Calculated properties

Sc5Co2In4 [Pbam], (100) surface, 11.2 Å film
functional: SevenNet-l3i5 (machine-learned potential)
specific surface energy: 0.89 J/m2

PtPd5 [C2/m], (100) surface, 6.7 Å film
functional: EAM (force field)
specific surface energy: 1.63 J/m2

Al2Se4Te(101) slab [I4/m, #87], 9.7 Å film
functional: PET-OMat-S (machine-learned potential)
specific surface energy: 0.24 J/m2

CuGe2Sc2(010) slab [C2/m, #12], 8.1 Å film
functional: MACE-MPA-0 (machine-learned potential)
specific surface energy: 1.41 J/m2

CMn2ScSi2Y(010) slab [Cm, #8], 3.7 Å film
functional: r²SCAN+rVV10
specific surface energy: 2.05 J/m2

Al2HfPd4Ti(11-20) slab [P-6m2, #187], 8.4 Å film
functional: PET-MAD-S 1.6 (machine-learned potential)
specific surface energy: 1.92 J/m2

K3OBr [P4/mbm], (100) surface, 7.3 Å film
functional: HSE06
specific surface energy: 0.24 J/m2

AgGa2Rh2(100) slab [P4/mbm, #127], 7.1 Å film
functional: r2SCAN
specific surface energy: 1.78 J/m2

GaZnZr4(101) slab [P4/mcc, #124], 4.1 Å film
functional: r2SCAN
specific surface energy: 1.72 J/m2

Al2LaPtRh(100) slab [P4/nmm, #129], 4.3 Å film
functional: r2SCAN
specific surface energy: 1.34 J/m2

Ni4InSn6 [I-42m], (001) surface, 14.1 Å film
functional: PET-OMat-S (machine-learned potential)
specific surface energy: 0.51 J/m2

Mn2NbZr(110) slab [Fm-3m, #225], 6.5 Å film
functional: r2SCAN
specific surface energy: 1.63 J/m2

AlO3Sn(11-20) slab [P-31m, #162], 7.5 Å film
functional: HSE06
remark: doubtful: it includes the strain energy of another functional's geometry
specific surface energy: 0.93 J/m2

IrAu2Zn5 [I4/mmm], (100) surface, 4.0 Å film
functional: HSE06
remark: doubtful: it includes the strain energy of another functional's geometry
specific surface energy: 0.91 J/m2

Ag2LaLiP2(10-10) slab [P-3m1, #164], 14.8 Å film
functional: PBEsol
specific surface energy: 1.30 J/m2

BaLaPd2P2 [P-3m1], (11-20) surface, 6.3 Å film
functional: HSE06
remark: doubtful: it includes the strain energy of another functional's geometry
specific surface energy: 1.11 J/m2